DFT results

When orthorhombic silicon disulfide is calculated with r2SCAN+rVV10 and r2SCAN, the wavenumber ν̃ of the most intense IR line is 467 cm^-1, the maximum IR mode intensity is 904 km/mol, the total integrated IR intensity is 1144 km/mol and the maximum polar-mode LO frequency ωLO is 605 cm^-1. We ran r2SCAN+rVV10 and PBEsol+U on trigonal nickel gallium sulfide (NiGa₂S₄) in P3̄m1 and found that its wavenumber ν̃ of the most intense IR line is 292 cm^-1, its maximum IR mode intensity is 709 km/mol, its total integrated IR intensity is 1583 km/mol and its maximum polar-mode LO frequency ωLO is 431 cm^-1. We ran r2SCAN+rVV10 and r2SCAN on Au3InTiTe4 in P-43m and found that its wavenumber ν̃ of the most intense IR line is 103 cm^-1, its maximum IR mode intensity is 255 km/mol, its total integrated IR intensity is 667 km/mol and its maximum polar-mode LO frequency ωLO is 264 cm^-1. We ran r2SCAN on trigonal indium gallium nitride (InGa₃N₄) in P3m1 and found that its wavenumber ν̃ of the most intense IR line is 522 cm^-1, its maximum IR mode intensity is 2440 km/mol, its total integrated IR intensity is 7443 km/mol and its maximum polar-mode LO frequency ωLO is 735 cm^-1. When Sr2ScTaO6 in C2/m is calculated with r2SCAN, the wavenumber ν̃ of the most intense IR line is 235 cm^-1, the maximum IR mode intensity is 2401 km/mol, the total integrated IR intensity is 12633 km/mol and the maximum polar-mode LO frequency ωLO is 749 cm^-1. We ran r2SCAN on orthorhombic lanthanum tungsten oxide (La₂WO₆) in P2₁2₁2₁ and found that its wavenumber ν̃ of the most intense IR line is 323 cm^-1, its maximum IR mode intensity is 1207 km/mol, its total integrated IR intensity is 10654 km/mol and its maximum polar-mode LO frequency ωLO is 819 cm^-1. When monoclinic strontium calcium vanadium oxide (SrCa₃V₄O₁₂) in Pm is calculated with r2SCAN+U and HSE06, the wavenumber ν̃ of the most intense IR line is 223 cm^-1, the maximum IR mode intensity is 5648 km/mol, the total integrated IR intensity is 37816 km/mol and the maximum polar-mode LO frequency ωLO is 834 cm^-1. We ran r2SCAN on trigonal ZnY₆Si₂S₁₄ in P3 and found that its wavenumber ν̃ of the most intense IR line is 504 cm^-1, its maximum IR mode intensity is 1846 km/mol, its total integrated IR intensity is 12374 km/mol and its maximum polar-mode LO frequency ωLO is 577 cm^-1. We ran r2SCAN and HSE06 on perovskite TcCaO₃ and found that its wavenumber ν̃ of the most intense IR line is 542 cm^-1, its maximum IR mode intensity is 1356 km/mol, its total integrated IR intensity is 7459 km/mol and its maximum polar-mode LO frequency ωLO is 771 cm^-1. We ran r2SCAN on LiPF6 in R-3 and found that its wavenumber ν̃ of the most intense IR line is 799 cm^-1, its maximum IR mode intensity is 1205 km/mol, its total integrated IR intensity is 2866 km/mol and its maximum polar-mode LO frequency ωLO is 934 cm^-1. We ran PBEsol+U on triclinic barium copper fluoride (Ba₂Cu₃F₁₂) in P1̄ and found that its wavenumber ν̃ of the most intense IR line is 485 cm^-1, its maximum IR mode intensity is 436 km/mol, its total integrated IR intensity is 3270 km/mol and its maximum polar-mode LO frequency ωLO is 542 cm^-1. We ran r2SCAN on rhombohedral potassium manganese chromium oxide (K₃MnCrO₈) in R3m and found that its wavenumber ν̃ of the most intense IR line is 904 cm^-1, its maximum IR mode intensity is 1402 km/mol, its total integrated IR intensity is 4178 km/mol and its maximum polar-mode LO frequency ωLO is 1027 cm^-1. When monoclinic CeH₂CP₂O₆ in C2/m is calculated with r2SCAN+U, the wavenumber ν̃ of the most intense IR line is 1053 cm^-1, the maximum IR mode intensity is 3058 km/mol, the total integrated IR intensity is 9555 km/mol and the maximum polar-mode LO frequency ωLO is 3081 cm^-1. When orthorhombic calcium oxalate (CaC₂O₄) in Pmna is calculated with r2SCAN, the wavenumber ν̃ of the most intense IR line is 1631 cm^-1, the maximum IR mode intensity is 1293 km/mol, the total integrated IR intensity is 4114 km/mol and the maximum polar-mode LO frequency ωLO is 1735 cm^-1. We ran r2SCAN+U and HSE06 on monoclinic calcium lanthanum molybdenum oxide (CaLa₂MoO₆) in P2₁/c and found that its wavenumber ν̃ of the most intense IR line is 332 cm^-1, its maximum IR mode intensity is 1173 km/mol, its total integrated IR intensity is 9980 km/mol and its maximum polar-mode LO frequency ωLO is 657 cm^-1. We ran r2SCAN+U and HSE06 on monoclinic bismuth vanadium oxide (BiVO₃) in P2₁/c and found that its wavenumber ν̃ of the most intense IR line is 385 cm^-1, its maximum IR mode intensity is 745 km/mol, its total integrated IR intensity is 6072 km/mol and its maximum polar-mode LO frequency ωLO is 652 cm^-1.